tetragonal Mg<sub>4</sub>Zn<sub>4</sub>Sn<sub>7</sub>As<sub>16</sub> in P-4 by r2SCAN+rVV10 → net moment 0.00 μB per atom
tetragonal ordered Rb<sub>0.5</sub>K<sub>0.5</sub>NbO<sub>3</sub> in P4/mmm by r2SCAN → net moment 0.00 μB per atom
trigonal Zn<sub>2</sub>PCl in P-3m1 by HSE06 → net moment 0.00 μB per atom
W3B in Cmcm by r2SCAN → net moment 0.00 μB per atom
Sr4PtBO3N in Imm2 by r2SCAN+rVV10 → net moment 0.00 μB per atom
monoclinic Tb<sub>4</sub>As<sub>2</sub>Se<sub>3</sub> in Cm by r2SCANh (remark: 4f moments left out) → net moment 0.00 μB per atom
As2 K1 Si10 Ta1 Ti5 in Imm2 by r2SCAN → net moment 0.00 μB per atom
tetragonal Pt<sub>2</sub>CuAl in I4/mmm by r2SCAN → net moment 0.00 μB per atom
HgWSe2 in P-6m2 by r2SCAN+rVV10 → net moment 0.00 μB per atom
hexagonal NbW<sub>3</sub>C<sub>4</sub> in P6<sub>3</sub>/mmc by r2SCAN → net moment 0.00 μB per atom
orthorhombic CsY<sub>14</sub>Ge<sub>12</sub>Te<sub>2</sub> in Immm by r2SCAN → net moment 0.00 μB per atom
cubic V<sub>12</sub>ReOs<sub>3</sub> in Pm-3m by PBEsol → net moment 0.00 μB per atom